MACE-MPA-0 (machine-learned potential) gives half-Heusler LuPtSb [F-43m] a formation energy of -1.2 eV per atom.